Calculations on tetragonal V2Co3 (space group I4/mmm, No. 139) (at p = 8 GPa) with PBEsol yield a cell volume per atom of 10.8 Å3/atom. Calculations on triclinic CdAl2SeTe3 (space group P1, No. 1) (uniaxial strain ∥ [010]: -1.5%) with DD-RSH-CAM yield a calculated E_gap of 2.76 eV. With optB86b-vdW, we obtain for trigonal NaLiBe2Bi2 (space group P-3m1, No. 164) a cell volume per atom of 21.2 Å3/atom. With SCAN, we obtain for trigonal Pb2HgSTe2 (space group P-3m1, No. 164) a density of states N(E) averaged over approximately EF ± 0.2 eV of 0.146 states/eV per atom. With LAK, we obtain for TiV2Ru (space group F-43m) (at 6 GPa) a density of states N(E) averaged over approximately EF ± 0.2 eV of 1.194 states/eV per atom and a mean magnitude of the group velocity on the Fermi surface of 3.544 10⁵ m/s. With PBEsol, we obtain for NaYIn2Br6 (space group R3) (+3.6% shear strain between [0001] and [11-20]) a static dielectric constant κ of 12.5. Calculations on tetragonal Mg5CdZn4Sn2 (space group I4/mmm, No. 139) with PET-OMAD-S (machine-learned potential) yield a G_Hill of 15.35 GPa, a modulus of elasticity (Hill average) of 41.96 GPa, a highest zone-center phonon frequency of the computed cell of 249.7 cm-1, a polycrystalline Poisson's ratio ν (Hill average) of 0.367, a longitudinal wave velocity of the polycrystalline aggregate of 3.718 km/s and a polycrystalline transverse sound velocity of 1.705 km/s. Calculations on monoclinic Mg2HfO4 (space group C2/m, No. 12) with r2SCAN yield a mean high-frequency relative permittivity of 3.201 and an orientationally averaged refractive index in the long-wavelength limit of 1.789. With LDA, we obtain for tetragonal RbNaSe (space group P4/nmm, No. 129) an enthalpy of formation of -1.14 eV per atom. Calculations on LaHSe2 (space group P21/m) with SevenNet-0 (machine-learned potential) yield a wavenumber of the lowest-lying optical phonon at the Brillouin zone centre (negative if imaginary) of 52.50 cm-1. Calculations on RbMg4Sb3 (space group R-3m) with DD-RSH-CAM yield a calculated minimum vertical band gap of 1.380 eV. Calculations on orthorhombic Y2TiIn2 (space group Immm, No. 71) (cell parameters taken from Y2ScIn2) with TM yield a density of states N(E) averaged over approximately EF ± 0.2 eV of 0.898 states/eV per atom, a spin polarisation in the vicinity of the Fermi level of 15.34 % and a max. atomic spin moment ms of 1.037 Bohr magnetons. Calculations on K2ZnS2 (space group Ibam) with PET-OMAD-S (machine-learned potential) (remark: without LO-TO splitting) yield a highest Γ-point phonon frequency of 302 cm-1. Calculations on monoclinic SiSn (space group Cm, No. 8) with HSE06 yield a cell volume per atom of 21.3 Å3/atom. Calculations on Mg2CdZnO4 (space group P-4m2) (at 2 GPa) with PET-OMat-S (machine-learned potential) yield a cell volume per atom of 13.1 Å3/atom. Calculations on monoclinic NaIn2I2Cl (space group C2/c, No. 15) with PET-OMat-S (machine-learned potential) yield a highest zone-center phonon frequency of the computed cell of 173.9 cm-1. Calculations on rhombohedral Sn3Si5 (space group R3m, No. 160) (at p = 2 GPa) with r2SCAN yield a cell volume per atom of 24.7 Å3/atom. With r2SCAN, we obtain for hexagonal Au2InGaO4 (space group P-6m2, No. 187) a theoretical density of 9.992 g/cm3, a mean nearest-neighbour distance of 2.069 Å, a length of lattice vector a of 3.153 Å, a unit-cell edge length c of 24.81 Å and a mean Au-site bond distance (CN = 2) of 2.069 Å. With r2SCAN, we obtain for hexagonal Ta2NiAl3 (space group P63/mmc, No. 194) a density of states N(E) averaged over approximately EF ± 0.4 eV of 0.414 states/eV per atom. With SevenNet-l3i5+D3(BJ) (machine-learned potential), we obtain for monoclinic Sc2Cu2S2TeSe (space group Cm, No. 8) a polycrystalline transverse sound velocity of 2.232 km/s and an elastic Debye temperature θD of 274.6 K. With vdW-DF-cx, we obtain for ZrSe3 (space group P21/m) (-3% biaxial strain in the (001) plane) a density of states N(E) averaged over approximately EF ± 0.2 eV of 0.120 states/eV per atom. Calculations on TlSb2O4Br (space group P4/mmm) with HSE06 yield a theoretical density of 7.580 g/cm3, a mean nearest-neighbour distance of 2.334 Å, a length of lattice vector a of 3.768 Å, a unit-cell edge length c of 9.133 Å and a mean Tl-site bond distance (CN = 8) of 2.357 Å. With PET-MAD-S 1.6 (machine-learned potential), we obtain for monoclinic CuTe2S (space group Cm, No. 8) an enthalpy of formation of -0.01 eV per atom. With TM, we obtain for Ba2CuZnGe2 (space group P-6m2) (on the lattice of Ba2CuZnSn2) a calculated E_gap of 0.00 eV. Calculations on 2H-SiC (space group P63mc) (-1.6% uniaxial strain along [1-100]) with EDIP (force field) yield an E_strain of 3.244 meV/atom and a uniaxial tensile stress (negative in compression) of -6.265 GPa. With HSE06, we obtain for tetragonal ZrRh2Ag (space group P4/mmm, No. 123) a bulk modulus K of 189 GPa. With HSE06, we obtain for antiperovskite Co3InN a density of states N(E) averaged over approximately EF ± 0.2 eV of 0.128 states/eV per atom, a spin polarisation in the vicinity of the Fermi level of -28.38 % and a max. atomic spin moment ms of 1.141 Bohr magnetons. With optB88-vdW, we obtain for cubic NiAgGaAl (space group F-43m, No. 216) a cell volume per atom of 14.5 Å3/atom. With optB86b-vdW, we obtain for Ba2AgCuS4 (space group P4/mmm) a density of states N(E) averaged over approximately EF ± 0.2 eV of 0.362 states/eV per atom. Calculations on cubic AgCuSb (space group F-43m, No. 216) (-1.5% equibiaxial strain in (001)) with BEEF-vdW (remark: without LO-TO splitting) yield a highest Γ-point phonon frequency of 168 cm-1. With r2SCAN+D3(BJ), we obtain for monoclinic SnHf2S2Se4 (space group C2, No. 5) a theoretical density of 6.305 g/cm3, a mean nearest-neighbour distance of 2.604 Å, a length of lattice vector a of 6.454 Å, a lattice constant b of 11.26 Å, a unit-cell edge length c of 6.202 Å and an interaxial angle β in the conventional cell of 90.02 degrees. With PBEsol, we obtain for rhombohedral BePb3STe3 (space group R3m, No. 160) an electron effective mass m* of 1.43 mₑ.